When LiAuTe (space group P63/mmc) is calculated with DFT (PBEsol), the ΔE_f is -0.40 eV/atom. We ran DFT (PBE) on AgCl6Cs2Sc (space group Fm-3m) and found that its ΔE_f is -1.84 eV/atom. When ordered W0.125Mo0.875N (space group P3m1) is calculated with DFT (PBE), the mean density of states in a window of roughly ±0.4 eV centred on E_F is 0.405 states/eV per atom. When gallium(III) antimonide (GaSb) (space group I4mm) (at a pressure of 1.5 GPa) is calculated with rVV10, the incompressibility is 51 GPa. In experiments on GaSb (zincblende, F-43m) at ambient pressure, the bulk modulus is 57 GPa. When AsInMn2O6 (space group Cmcm) is calculated with PBE+U, the lattice parameter along the a axis is 8.435 Å, the lattice constant b is 12.70 Å and the cell length c is 5.697 Å. When HfPb3Se9Zr2 (space group P3m1) is calculated with B3LYP, the calculated band-gap energy is 1.22 eV. When CoAgRu2 (space group P6/mmm) is calculated with DFT (r2SCAN), the net magnetic moment μ is 1.63 Bohr magnetons per atom. We ran DFT (PBEsol) on fcc copper and found that its incompressibility is 165 GPa. Experimentally, Cu (Fm-3m) has a bulk modulus of 140 GPa (cold-drawn).